Relaxed structures from a DFT study of Al(CH3CH(CH2)CH3)3 adsorbed on Al/Sc-terminated Al3Sc(111) precovered with 5.4 I per nm²

They can include metastable forms and reference structures, such as a clean host or a free molecule. Learned potentials proposed many of the starting structures, and made any amorphous part.

A slab (Al84I11Sc28), relaxed in rev-vdW-DF2 with the first 56 atoms held:
123
Lattice="15.3199 0 0 -7.66 13.2674 0 0 0 22.5" pbc="T T F"
Sc 0 0 6
Al 7.66 0 6
Al 2.736 0.948 6
Al 10.396 0.948 6
Sc 5.471 1.895 6
Al 13.131 1.895 6
Al 0.547 2.843 6
Al 8.207 2.843 6
Al 3.283 3.791 6
Sc 10.943 3.791 6
Al -1.641 4.738 6
Al 6.019 4.738 6
Sc 1.094 5.686 6
Al 8.754 5.686 6
Al -3.83 6.634 6
Al 3.83 6.634 6
Al -1.094 7.581 6
Sc 6.566 7.581 6
Al 1.641 8.529 6
Al 9.301 8.529 6
Sc -3.283 9.477 6
Al 4.377 9.477 6
Al -0.547 10.424 6
Al 7.113 10.424 6
Al -5.471 11.372 6
Sc 2.189 11.372 6
Al -2.736 12.32 6
Al 4.924 12.32 6
Al 6.019 0.316 8.364
Al 13.678 0.316 8.364
Al 1.094 1.264 8.364
Sc 8.754 1.264 8.364
Al 3.83 2.211 8.364
Al 11.49 2.211 8.364
Sc -1.094 3.159 8.364
Al 6.566 3.159 8.364
Al 1.641 4.107 8.364
Al 9.301 4.107 8.364
Sc 4.377 5.054 8.364
Al 12.037 5.054 8.364
Al -0.547 6.002 8.364
Al 7.113 6.002 8.364
Al 2.189 6.95 8.364
Sc 9.848 6.95 8.364
Al -2.736 7.897 8.364
Al 4.924 7.897 8.364
Sc 0 8.845 8.364
Al 7.66 8.845 8.364
Al -4.924 9.793 8.364
Al 2.736 9.793 8.364
Al -2.189 10.74 8.364
Sc 5.471 10.74 8.364
Al 0.547 11.688 8.364
Al 8.207 11.688 8.364
Sc -4.377 12.636 8.364
Al 3.283 12.636 8.364
Al 4.388 0.649 10.686
Al 7.145 1.548 10.733
Al -0.553 1.551 10.67
Al 9.851 2.526 10.723
Al 4.935 3.458 10.7
Al -0.017 4.41 10.697
Al 2.746 5.351 10.716
Al 10.385 5.351 10.724
Al 0.535 7.249 10.713
Al 8.18 7.277 10.742
Al 6.002 9.175 10.749
Sc 8.725 10.108 10.749
Al 6.545 12.001 10.705
Sc 12.025 0.634 10.797
Sc 2.179 2.517 10.823
Al 12.605 3.467 10.819
Sc 7.664 4.406 10.807
Sc -2.211 6.325 10.769
Al 5.461 6.314 10.815
Al -4.367 8.228 10.766
Sc 3.273 8.212 10.795
Al -1.632 9.156 10.765
Al 1.101 10.103 10.797
Al -3.837 11.026 10.759
Al 3.838 11.058 10.778
Sc -1.122 11.996 10.758
Al -5.967 12.933 10.769
Al 1.631 12.934 10.809
Sc 0.028 0.006 13.035
Al 0.391 2.84 13.047
Sc 1.087 5.635 13.031
Al 4.467 9.555 13.043
Al 10.299 0.977 13.125
Sc 5.489 1.9 13.121
Al 3.373 3.812 13.135
Al 5.961 4.722 13.108
Al -1.601 4.766 13.134
Al 8.771 5.772 13.117
Al 3.776 6.582 13.138
Al 11.394 6.624 13.086
Al 9.352 8.517 13.118
Al -0.497 10.387 13.096
Al -5.415 11.33 13.07
Al -2.826 12.382 13.113
Al 0.015 13.244 13.145
Al 2.818 0.931 13.173
Al 13.197 1.843 13.17
Al 8.21 2.744 13.156
Sc 10.916 3.785 13.155
Al -0.997 7.555 13.151
Sc 6.565 7.618 13.223
Al 1.57 8.426 13.216
Sc -3.237 9.477 13.248
Al 7.079 10.506 13.158
Al 5.035 12.301 13.21
Sc 2.208 11.327 13.306
I 12.739 3.409 15.52
I 1.666 4.207 15.486
I 9.027 4.31 15.526
I -2.192 11.16 15.524
I 1.42 0.155 15.551
I 5.083 6.559 15.572
I -3.071 7.514 15.557
I 7.956 9.059 15.553
I 3.302 12.988 15.566
I 2.012 9.435 15.686
I 5.503 2.109 15.869

A slab (Al84I11Sc28), relaxed in rev-vdW-DF2 with the first 56 atoms held:
123
Lattice="15.3199 0 0 -7.66 13.2674 0 0 0 22.5" pbc="T T F"
Sc 0 0 6
Al 7.66 0 6
Al 2.736 0.948 6
Al 10.396 0.948 6
Sc 5.471 1.895 6
Al 13.131 1.895 6
Al 0.547 2.843 6
Al 8.207 2.843 6
Al 3.283 3.791 6
Sc 10.943 3.791 6
Al -1.641 4.738 6
Al 6.019 4.738 6
Sc 1.094 5.686 6
Al 8.754 5.686 6
Al -3.83 6.634 6
Al 3.83 6.634 6
Al -1.094 7.581 6
Sc 6.566 7.581 6
Al 1.641 8.529 6
Al 9.301 8.529 6
Sc -3.283 9.477 6
Al 4.377 9.477 6
Al -0.547 10.424 6
Al 7.113 10.424 6
Al -5.471 11.372 6
Sc 2.189 11.372 6
Al -2.736 12.32 6
Al 4.924 12.32 6
Al 6.019 0.316 8.364
Al 13.678 0.316 8.364
Al 1.094 1.264 8.364
Sc 8.754 1.264 8.364
Al 3.83 2.211 8.364
Al 11.49 2.211 8.364
Sc -1.094 3.159 8.364
Al 6.566 3.159 8.364
Al 1.641 4.107 8.364
Al 9.301 4.107 8.364
Sc 4.377 5.054 8.364
Al 12.037 5.054 8.364
Al -0.547 6.002 8.364
Al 7.113 6.002 8.364
Al 2.189 6.95 8.364
Sc 9.848 6.95 8.364
Al -2.736 7.897 8.364
Al 4.924 7.897 8.364
Sc 0 8.845 8.364
Al 7.66 8.845 8.364
Al -4.924 9.793 8.364
Al 2.736 9.793 8.364
Al -2.189 10.74 8.364
Sc 5.471 10.74 8.364
Al 0.547 11.688 8.364
Al 8.207 11.688 8.364
Sc -4.377 12.636 8.364
Al 3.283 12.636 8.364
Al 4.381 0.658 10.678
Al -0.551 1.55 10.672
Al 9.874 2.541 10.702
Al 4.929 3.473 10.7
Al -0.014 4.413 10.695
Al 2.752 5.352 10.717
Al 10.391 5.354 10.728
Al 0.539 7.249 10.712
Al 8.172 7.275 10.742
Al -4.36 8.232 10.748
Sc 8.723 10.104 10.739
Al 6.548 12.002 10.704
Sc 12.021 0.634 10.817
Al 7.175 1.547 10.767
Sc 2.176 2.523 10.82
Al 12.612 3.469 10.82
Sc 7.665 4.404 10.8
Sc -2.201 6.33 10.762
Al 5.46 6.311 10.817
Sc 3.272 8.212 10.8
Al -1.632 9.165 10.765
Al 6.003 9.172 10.752
Al 1.094 10.105 10.807
Al -3.837 11.028 10.756
Al 3.846 11.055 10.773
Sc -1.128 12.01 10.785
Al -5.968 12.937 10.762
Al 1.652 12.907 10.774
Sc 0.037 0.009 13.04
Sc 5.5 1.887 13.029
Al 0.392 2.841 13.034
Sc 1.094 5.623 13.03
Al 4.473 9.557 13.039
Al -5.436 11.333 13.044
Al 10.28 0.979 13.125
Al 8.255 2.79 13.11
Al 5.957 4.7 13.123
Al -1.598 4.766 13.132
Al 8.763 5.775 13.111
Al 3.778 6.568 13.138
Al 11.403 6.629 13.059
Al 9.351 8.507 13.095
Al -0.495 10.369 13.111
Al -2.872 12.383 13.107
Al 2.834 0.963 13.215
Al 13.197 1.844 13.174
Al 3.397 3.775 13.204
Sc 10.916 3.793 13.171
Al -0.999 7.546 13.163
Sc 6.559 7.612 13.243
Al 1.574 8.412 13.221
Sc -3.253 9.464 13.237
Al 7.085 10.508 13.153
Al 5.04 12.3 13.231
Al 0.051 13.173 13.174
Sc 2.22 11.31 13.298
I 6.835 1.376 15.534
I 12.72 3.329 15.529
I 1.684 4.25 15.515
I -2.959 7.459 15.532
I 7.998 9.054 15.543
I -2.375 11.115 15.532
I 1.373 0.207 15.577
I 9.133 4.655 15.58
I 5.004 6.716 15.602
I 3.387 12.934 15.564
I 1.917 9.456 15.694

A slab (Al84I11Sc28), relaxed in rev-vdW-DF2 with the first 56 atoms held:
123
Lattice="15.3199 0 0 -7.66 13.2674 0 0 0 22.5" pbc="T T F"
Sc 0 0 6
Al 7.66 0 6
Al 2.736 0.948 6
Al 10.396 0.948 6
Sc 5.471 1.895 6
Al 13.131 1.895 6
Al 0.547 2.843 6
Al 8.207 2.843 6
Al 3.283 3.791 6
Sc 10.943 3.791 6
Al -1.641 4.738 6
Al 6.019 4.738 6
Sc 1.094 5.686 6
Al 8.754 5.686 6
Al -3.83 6.634 6
Al 3.83 6.634 6
Al -1.094 7.581 6
Sc 6.566 7.581 6
Al 1.641 8.529 6
Al 9.301 8.529 6
Sc -3.283 9.477 6
Al 4.377 9.477 6
Al -0.547 10.424 6
Al 7.113 10.424 6
Al -5.471 11.372 6
Sc 2.189 11.372 6
Al -2.736 12.32 6
Al 4.924 12.32 6
Al 6.019 0.316 8.364
Al 13.678 0.316 8.364
Al 1.094 1.264 8.364
Sc 8.754 1.264 8.364
Al 3.83 2.211 8.364
Al 11.49 2.211 8.364
Sc -1.094 3.159 8.364
Al 6.566 3.159 8.364
Al 1.641 4.107 8.364
Al 9.301 4.107 8.364
Sc 4.377 5.054 8.364
Al 12.037 5.054 8.364
Al -0.547 6.002 8.364
Al 7.113 6.002 8.364
Al 2.189 6.95 8.364
Sc 9.848 6.95 8.364
Al -2.736 7.897 8.364
Al 4.924 7.897 8.364
Sc 0 8.845 8.364
Al 7.66 8.845 8.364
Al -4.924 9.793 8.364
Al 2.736 9.793 8.364
Al -2.189 10.74 8.364
Sc 5.471 10.74 8.364
Al 0.547 11.688 8.364
Al 8.207 11.688 8.364
Sc -4.377 12.636 8.364
Al 3.283 12.636 8.364
Al 4.389 0.627 10.736
Al -0.535 1.574 10.727
Al 9.864 2.526 10.723
Al 4.937 3.466 10.721
Al 12.579 3.466 10.732
Al 0.002 4.418 10.733
Al 5.481 6.316 10.685
Al 0.542 7.239 10.72
Al 8.197 7.272 10.68
Al 6.019 9.15 10.678
Al 1.096 10.084 10.71
Al 3.834 11.054 10.715
Al 1.63 12.95 10.738
Al -6.01 12.96 10.73
Sc 12.038 0.642 10.798
Al 7.167 1.553 10.761
Sc 2.185 2.522 10.783
Sc 7.669 4.416 10.813
Al 2.754 5.356 10.819
Al 10.395 5.396 10.83
Sc -2.181 6.299 10.762
Al -4.356 8.237 10.767
Sc 3.279 8.207 10.818
Al -1.66 9.162 10.785
Sc 8.755 10.115 10.803
Al -3.835 11.082 10.772
Sc -1.095 11.985 10.755
Al 6.552 11.998 10.818
Sc 2.197 11.336 13.044
Sc 5.518 1.913 13.071
Al 13.212 1.936 13.124
Al 8.291 2.73 13.11
Al 0.481 2.88 13.105
Al 3.347 3.758 13.135
Al -1.651 4.662 13.111
Al 5.94 4.8 13.111
Al -3.816 6.705 13.129
Al -1.109 7.63 13.143
Sc 6.557 7.583 13.073
Al 9.29 8.437 13.116
Al 1.516 8.512 13.103
Al 4.471 9.528 13.103
Al -0.482 10.397 13.122
Al 7.08 10.384 13.137
Al -5.419 11.486 13.103
Al 4.867 12.297 13.138
Sc 0.033 0.021 13.164
Al 2.844 0.945 13.224
Al 10.312 0.865 13.236
Sc 10.94 3.761 13.177
Sc 1.068 5.685 13.174
Al 8.728 5.747 13.159
Al 3.884 6.617 13.151
Al -2.748 12.433 13.151
Al 0.032 13.227 13.194
Sc -3.278 9.526 13.252
I 6.577 3.119 15.511
I 2.882 5.4 15.519
I 10.207 5.459 15.529
I -0.883 5.971 15.549
I -5.277 9.691 15.507
I 2.721 9.807 15.493
I 6.466 11.879 15.5
I 1.333 1.464 15.574
I 11.675 1.954 15.565
I -1.595 10.456 15.613
I 6.437 7.57 15.836

A slab (Al84I11Sc28), relaxed in rev-vdW-DF2 with the first 56 atoms held:
123
Lattice="15.3199 0 0 -7.66 13.2674 0 0 0 22.5" pbc="T T F"
Sc 0 0 6
Al 7.66 0 6
Al 2.736 0.948 6
Al 10.396 0.948 6
Sc 5.471 1.895 6
Al 13.131 1.895 6
Al 0.547 2.843 6
Al 8.207 2.843 6
Al 3.283 3.791 6
Sc 10.943 3.791 6
Al -1.641 4.738 6
Al 6.019 4.738 6
Sc 1.094 5.686 6
Al 8.754 5.686 6
Al -3.83 6.634 6
Al 3.83 6.634 6
Al -1.094 7.581 6
Sc 6.566 7.581 6
Al 1.641 8.529 6
Al 9.301 8.529 6
Sc -3.283 9.477 6
Al 4.377 9.477 6
Al -0.547 10.424 6
Al 7.113 10.424 6
Al -5.471 11.372 6
Sc 2.189 11.372 6
Al -2.736 12.32 6
Al 4.924 12.32 6
Al 6.019 0.316 8.364
Al 13.678 0.316 8.364
Al 1.094 1.264 8.364
Sc 8.754 1.264 8.364
Al 3.83 2.211 8.364
Al 11.49 2.211 8.364
Sc -1.094 3.159 8.364
Al 6.566 3.159 8.364
Al 1.641 4.107 8.364
Al 9.301 4.107 8.364
Sc 4.377 5.054 8.364
Al 12.037 5.054 8.364
Al -0.547 6.002 8.364
Al 7.113 6.002 8.364
Al 2.189 6.95 8.364
Sc 9.848 6.95 8.364
Al -2.736 7.897 8.364
Al 4.924 7.897 8.364
Sc 0 8.845 8.364
Al 7.66 8.845 8.364
Al -4.924 9.793 8.364
Al 2.736 9.793 8.364
Al -2.189 10.74 8.364
Sc 5.471 10.74 8.364
Al 0.547 11.688 8.364
Al 8.207 11.688 8.364
Sc -4.377 12.636 8.364
Al 3.283 12.636 8.364
Al 4.401 0.629 10.741
Al -0.538 1.59 10.72
Al 9.847 2.548 10.742
Sc -2.15 6.311 10.715
Al 5.487 6.303 10.678
Al 8.218 7.276 10.662
Al 6.018 9.2 10.743
Al 1.122 10.121 10.696
Al 3.864 11.063 10.714
Al 6.593 12.019 10.705
Al -5.977 12.93 10.72
Al 1.644 12.965 10.697
Sc 12.034 0.624 10.827
Al 7.119 1.579 10.792
Sc 2.186 2.493 10.789
Al 4.918 3.482 10.846
Al 12.555 3.462 10.783
Al 0.025 4.431 10.77
Sc 7.675 4.446 10.761
Al 2.713 5.363 10.766
Al 10.42 5.392 10.808
Al 0.567 7.274 10.75
Al -4.342 8.203 10.796
Sc 3.302 8.194 10.785
Al -1.628 9.177 10.797
Sc 8.755 10.085 10.795
Al -3.827 11.05 10.768
Sc -1.085 11.997 10.815
Sc 0.034 0.018 13.036
Al 10.267 0.979 13.043
Al -1.07 7.64 13.047
Sc 6.58 7.591 12.993
Al 4.392 9.521 13.049
Al 2.793 0.853 13.119
Al 8.193 2.808 13.067
Al 0.487 2.908 13.134
Al -1.676 4.682 13.085
Al 6.016 4.811 13.134
Al 3.917 6.543 13.098
Al -3.803 6.643 13.111
Al 9.325 8.422 13.121
Al 1.622 8.619 13.142
Sc 2.26 11.399 13.055
Al -2.84 12.352 13.074
Al 13.205 1.888 13.179
Al 3.206 3.831 13.169
Sc 1.06 5.73 13.24
Al 8.757 5.796 13.159
Al -0.403 10.41 13.209
Al 7.12 10.527 13.173
Al -5.485 11.412 13.156
Al 5.049 12.279 13.209
Al 0.087 13.244 13.19
Sc 5.475 1.896 13.292
Sc 10.899 3.786 13.292
Sc -3.239 9.497 13.284
I 0.996 1.089 15.549
I -0.894 5.664 15.541
I 2.534 7.134 15.491
I 6.171 8.903 15.503
I -5.22 9.733 15.539
I 12.1 2.368 15.618
I 4.312 3.387 15.629
I 9.059 4.619 15.607
I 3.329 11.882 15.63
I 6.84 0.61 15.654
I -1.457 9.931 15.668

A slab (Al85C12H27I11Sc28), relaxed in rev-vdW-DF2 with the first 56 atoms held:
163
Lattice="15.3199 0 0 -7.66 13.2674 0 0 0 27.5" pbc="T T F"
Sc 0 0 6
Al 7.66 0 6
Al 2.736 0.948 6
Al 10.396 0.948 6
Sc 5.471 1.895 6
Al 13.131 1.895 6
Al 0.547 2.843 6
Al 8.207 2.843 6
Al 3.283 3.791 6
Sc 10.943 3.791 6
Al -1.641 4.738 6
Al 6.019 4.738 6
Sc 1.094 5.686 6
Al 8.754 5.686 6
Al -3.83 6.634 6
Al 3.83 6.634 6
Al -1.094 7.581 6
Sc 6.566 7.581 6
Al 1.641 8.529 6
Al 9.301 8.529 6
Sc -3.283 9.477 6
Al 4.377 9.477 6
Al -0.547 10.424 6
Al 7.113 10.424 6
Al -5.471 11.372 6
Sc 2.189 11.372 6
Al -2.736 12.32 6
Al 4.924 12.32 6
Al 6.019 0.316 8.364
Al 13.678 0.316 8.364
Al 1.094 1.264 8.364
Sc 8.754 1.264 8.364
Al 3.83 2.211 8.364
Al 11.49 2.211 8.364
Sc -1.094 3.159 8.364
Al 6.566 3.159 8.364
Al 1.641 4.107 8.364
Al 9.301 4.107 8.364
Sc 4.377 5.054 8.364
Al 12.037 5.054 8.364
Al -0.547 6.002 8.364
Al 7.113 6.002 8.364
Al 2.189 6.95 8.364
Sc 9.848 6.95 8.364
Al -2.736 7.897 8.364
Al 4.924 7.897 8.364
Sc 0 8.845 8.364
Al 7.66 8.845 8.364
Al -4.924 9.793 8.364
Al 2.736 9.793 8.364
Al -2.189 10.74 8.364
Sc 5.471 10.74 8.364
Al 0.547 11.688 8.364
Al 8.207 11.688 8.364
Sc -4.377 12.636 8.364
Al 3.283 12.636 8.364
Al 4.391 0.637 10.692
Sc 12.064 0.617 10.724
Al -0.536 1.579 10.738
Al 7.13 1.588 10.681
Al 4.943 3.49 10.7
Al 0.015 4.432 10.681
Al 5.501 6.311 10.714
Al 8.249 7.248 10.709
Al 0.556 7.272 10.689
Al -4.35 8.21 10.736
Al 6.031 9.159 10.718
Sc 2.191 2.527 10.797
Al 9.878 2.505 10.805
Al 12.598 3.486 10.806
Sc 7.672 4.399 10.786
Al 2.807 5.363 10.753
Al 10.405 5.36 10.767
Sc -2.173 6.318 10.815
Sc 3.28 8.203 10.807
Al -1.64 9.162 10.773
Al 1.09 10.118 10.765
Sc 8.758 10.078 10.787
Al 3.792 11.041 10.771
Al -3.837 11.069 10.842
Sc -1.085 12.028 10.767
Al 6.586 12.012 10.778
Al -6.037 12.954 10.769
Al 1.661 12.97 10.812
Al 13.151 1.946 13.047
Sc 1.147 5.688 13.019
Sc 6.607 7.592 13.038
Al 2.819 0.892 13.133
Al 10.407 0.949 13.148
Sc 5.493 1.927 13.062
Al 0.479 2.909 13.109
Al 3.374 3.8 13.063
Al 5.99 4.812 13.135
Al 8.742 5.728 13.145
Al 11.396 6.659 13.07
Al 9.364 8.429 13.104
Al 1.539 8.51 13.07
Al 4.464 9.481 13.15
Al -0.563 10.384 13.069
Al 7.071 10.477 13.133
Al 4.883 12.255 13.101
Al -2.75 12.397 13.118
Sc 15.28 0.038 13.243
Al 7.672 0.11 13.159
Al 8.222 2.76 13.154
Al -1.516 4.729 13.207
Al 3.963 6.635 13.189
Al -0.984 7.566 13.208
Al -5.539 11.424 13.153
Sc 10.975 3.808 13.279
Sc -3.273 9.47 13.268
Sc 2.152 11.354 13.29
I 1.414 1.433 15.496
I 9.013 4.212 15.528
I 2.484 5.58 15.524
I 7.56 8.776 15.52
I 0.198 11.937 15.525
I 3.216 9.702 15.585
I -4.372 10.996 15.589
I 5.715 13.018 15.577
I 12.792 4.086 15.657
I -1.999 8.085 15.66
I 5.331 2.415 15.838
H 6.169 5.329 16.69
H 8.348 1.36 17.062
H 10.805 1.521 17.076
H 5.1 6.661 17.2
C 5.878 5.961 17.546
H 4.352 0.052 17.561
H 6.761 6.557 17.837
C 8.256 1.399 18.165
C 10.79 1.45 18.177
H 10.847 0.38 18.44
H 4.517 4.543 18.405
H 8.246 0.34 18.49
H 9.505 3.143 18.462
H -2.567 11.135 18.542
H -1.241 12.323 18.543
H 11.699 1.944 18.562
Al 6.506 2.262 18.595
C 9.511 2.072 18.748
C 5.402 5.126 18.736
C -3.236 13.218 18.663
H -4.973 11.875 18.751
H 2.287 0.337 18.924
C -2.235 12.1 18.96
H 7.499 4.642 19.068
C 4.886 1.298 19.241
H 4.059 2.032 19.155
C 6.513 4.158 19.202
C -4.629 12.832 19.177
H 4.139 6.735 19.524
C 4.934 6.051 19.864
H -2.116 11.967 20.049
H 5.775 6.664 20.231
H 5.034 1.177 20.336
C 9.513 2.006 20.277
H 6.418 4.017 20.301
H -4.618 12.726 20.274
H 9.499 0.956 20.616
H 8.632 2.509 20.706
H 10.409 2.484 20.703
H 4.544 5.472 20.715

A slab (Al85C12H27I11Sc28), relaxed in rev-vdW-DF2 with the first 56 atoms held:
163
Lattice="15.3199 0 0 -7.66 13.2674 0 0 0 27.5" pbc="T T F"
Sc 0 0 6
Al 7.66 0 6
Al 2.736 0.948 6
Al 10.396 0.948 6
Sc 5.471 1.895 6
Al 13.131 1.895 6
Al 0.547 2.843 6
Al 8.207 2.843 6
Al 3.283 3.791 6
Sc 10.943 3.791 6
Al -1.641 4.738 6
Al 6.019 4.738 6
Sc 1.094 5.686 6
Al 8.754 5.686 6
Al -3.83 6.634 6
Al 3.83 6.634 6
Al -1.094 7.581 6
Sc 6.566 7.581 6
Al 1.641 8.529 6
Al 9.301 8.529 6
Sc -3.283 9.477 6
Al 4.377 9.477 6
Al -0.547 10.424 6
Al 7.113 10.424 6
Al -5.471 11.372 6
Sc 2.189 11.372 6
Al -2.736 12.32 6
Al 4.924 12.32 6
Al 6.019 0.316 8.364
Al 13.678 0.316 8.364
Al 1.094 1.264 8.364
Sc 8.754 1.264 8.364
Al 3.83 2.211 8.364
Al 11.49 2.211 8.364
Sc -1.094 3.159 8.364
Al 6.566 3.159 8.364
Al 1.641 4.107 8.364
Al 9.301 4.107 8.364
Sc 4.377 5.054 8.364
Al 12.037 5.054 8.364
Al -0.547 6.002 8.364
Al 7.113 6.002 8.364
Al 2.189 6.95 8.364
Sc 9.848 6.95 8.364
Al -2.736 7.897 8.364
Al 4.924 7.897 8.364
Sc 0 8.845 8.364
Al 7.66 8.845 8.364
Al -4.924 9.793 8.364
Al 2.736 9.793 8.364
Al -2.189 10.74 8.364
Sc 5.471 10.74 8.364
Al 0.547 11.688 8.364
Al 8.207 11.688 8.364
Sc -4.377 12.636 8.364
Al 3.283 12.636 8.364
Al 4.392 0.637 10.694
Sc 12.065 0.617 10.724
Al -0.536 1.579 10.737
Al 7.131 1.588 10.682
Al 4.945 3.489 10.7
Al 0.015 4.432 10.68
Al 5.502 6.311 10.714
Al 8.249 7.248 10.709
Al 0.557 7.272 10.688
Al -4.35 8.21 10.736
Al 6.033 9.159 10.718
Sc 2.193 2.528 10.799
Al 9.878 2.505 10.806
Al 12.599 3.486 10.805
Sc 7.673 4.4 10.784
Al 2.81 5.362 10.755
Al 10.406 5.36 10.767
Sc -2.172 6.318 10.815
Sc 3.281 8.204 10.805
Al -1.64 9.162 10.771
Al 1.09 10.117 10.765
Sc 8.759 10.079 10.786
Al 3.792 11.041 10.77
Al -3.836 11.068 10.84
Sc -1.084 12.028 10.767
Al 6.587 12.012 10.777
Al -6.036 12.955 10.77
Al 1.662 12.971 10.811
Al 13.153 1.945 13.045
Sc 1.147 5.688 13.017
Sc 6.608 7.591 13.039
Al 2.819 0.894 13.135
Sc 5.496 1.926 13.067
Al 0.479 2.908 13.106
Al 3.378 3.799 13.068
Al 5.991 4.81 13.133
Al 8.743 5.728 13.145
Al 11.397 6.658 13.07
Al 9.364 8.429 13.101
Al 1.541 8.507 13.072
Al 4.465 9.482 13.145
Al -0.564 10.382 13.071
Al 7.073 10.475 13.13
Al 4.882 12.255 13.101
Al -2.752 12.396 13.117
Sc 15.28 0.037 13.241
Al 7.676 0.111 13.158
Al 10.408 0.949 13.151
Al 8.224 2.762 13.155
Al -1.514 4.729 13.205
Al 3.964 6.638 13.184
Al -0.982 7.567 13.209
Al -5.537 11.425 13.153
Sc 10.978 3.808 13.279
Sc -3.275 9.47 13.268
Sc 2.153 11.353 13.285
I 1.407 1.438 15.495
I 9.021 4.216 15.528
I 2.496 5.549 15.517
I 7.55 8.78 15.521
I 0.189 11.917 15.516
I 3.21 9.69 15.58
I -4.379 10.994 15.59
I 5.73 12.989 15.578
I 12.801 4.075 15.655
I -2.011 8.075 15.659
I 5.343 2.36 15.85
H 6.154 5.262 16.667
H 8.468 1.386 16.994
H 10.929 1.524 17.052
H 5.119 6.602 17.221
C 5.909 5.899 17.533
H -3.169 13.234 17.584
H 6.808 6.49 17.778
C 8.366 1.376 18.098
C 10.899 1.418 18.149
H 8.359 0.304 18.375
H 10.949 0.34 18.379
H 9.615 3.105 18.469
H 4.584 4.492 18.465
H 11.804 1.896 18.561
Al 6.612 2.215 18.568
H -2.421 11.062 18.561
H -1.097 12.252 18.59
C 9.614 2.026 18.721
C 5.484 5.075 18.75
C -3.097 13.141 18.686
H -4.832 11.795 18.788
H 2.425 0.258 18.936
H 7.592 4.6 19.016
C -2.096 12.024 18.991
H 4.186 1.949 19.193
C 6.613 4.111 19.177
C -4.49 12.759 19.202
C 5.023 1.225 19.257
H 4.26 6.695 19.576
C 5.07 6.015 19.887
H -1.993 11.885 20.08
C 9.595 1.907 20.247
H 5.927 6.632 20.207
H 5.2 1.103 20.348
H 6.553 3.965 20.277
H -4.483 12.668 20.3
H 9.572 0.847 20.549
H 8.71 2.399 20.683
H 10.486 2.367 20.701
H 4.721 5.448 20.764
